DFT results

| crystal | space group | case | theory | remark | formation energy [eV/atom] |
|---|---|---|---|---|---|
| Mg₂La₂Sb₂C | #139 | - | LDA | - | -0.68 |
| HfMnPd₆ | #123 | - | r²SCAN | - | -0.64 |
| PNS₂Cl₆ | #71 | - | rev-vdW-DF2 | - | -0.41 |
| Hf₅MoC₄N₂ | #12 | - | GGA-PBEsol | - | -1.22 |
| Ge3O4 | Pbam | - | LDA | doubtful: it includes the strain energy of another functional's geometry | -1.61 |
| Sr₃AsClBr₂ | #123 | - | LAK | - | -2.23 |
| K2Sn2O5 | C2/m | - | r²SCAN | - | -1.71 |
| Ru₆Al₅Ge | #65 | - | mBEEF | doubtful: it includes the strain energy of another functional's geometry | -0.78 |
| Sn₄SbAs₂ | #1 | - | LDA | doubtful: it includes the strain energy of another functional's geometry | 0.02 |
| CdSiN₂ | #166 | - | MACE-MPA-0 (machine-learned potential) | - | 0.41 |
| Hf2V6SiGe3 | C2 | - | GGA-PBEsol | - | -0.34 |
| Ni₄In₃Sn₂Sb | #156 | - | LDA | doubtful: it includes the strain energy of another functional's geometry | -0.21 |
| Ba₃ZnAs₂O | #123 | - | GGA-PBEsol | - | -1.21 |
| PtAgF₆ | #148 | - | LDA | doubtful: it includes the strain energy of another functional's geometry | -1.50 |
| HfZrSi₂As₂ | #99 | - | GGA-PBEsol | - | -0.81 |
| Y₆As₂SbBi₃ | #12 | - | MS1 | doubtful: it includes the strain energy of another functional's geometry | -1.24 |
| Y2H2BrI3 | P-3m1 | P-3m1 order with 5% unlike pairs | r2SCAN+D3(BJ) | - | -1.67 |
| Lu₃Sc₃Al₂N | #42 | - | HSE | - | -0.66 |
| NbMoN₂ | #187 | - | RPA@r2SCAN | - | -0.74 |
| HfZrSeTe5 | Pm | - | r2SCAN+rVV10 | doubtful: it includes the strain energy of another functional's geometry | -0.83 |
| TiCo₄Pt | #216 | - | mBEEF | doubtful | -0.35 |
| Sn2GeSe6 | P-3m1 | - | r2SCAN+rVV10 | - | -0.33 |
| Lu₄Sc₂RhO₁₂ | #1 | - | vdW-DF-C09 | doubtful: it includes the strain energy of another functional's geometry | -3.19 |
| Cd₂LaRh | #63 | - | optB86b-vdW | doubtful: it includes the strain energy of another functional's geometry | -0.51 |